DFT results

We ran DFT (r2SCAN) on K6Si2O7 (P2_1/c, #14) and found that its enthalpy of formation is -2.37 eV atom⁻¹.
We ran DFT-PBEsol on Sr2Pb2ZrSnTi2O12 (I4mm, #107) and found that its enthalpy of formation is -2.64 eV atom⁻¹.
When Rb2CaH4 (I4/mmm, #139) is calculated with DFT (LDA) (remark: doubtful: it includes the strain energy of another functional's geometry), the enthalpy of formation is -0.46 eV atom⁻¹.
We ran SevenNet-0 (machine-learned potential) on W3Ge2Si4 (Fmm2) and found that its enthalpy of formation is -0.26 eV atom⁻¹.
We ran DFT (LDA) on K2ClBr (R-3m, #166) and found that its enthalpy of formation is -2.05 eV atom⁻¹.
When InGaZnO4 (R3m, #160) is calculated with DFT-PBE (remark: doubtful: it includes the strain energy of another functional's geometry), the enthalpy of formation is -1.58 eV atom⁻¹.
When BiSb3Te6 (Cm, #8) is calculated with PBE+D3(BJ), the enthalpy of formation is -0.15 eV atom⁻¹.
When FeCoB (Ima2, #46) is calculated with DFT-PBE, the enthalpy of formation is -0.28 eV atom⁻¹.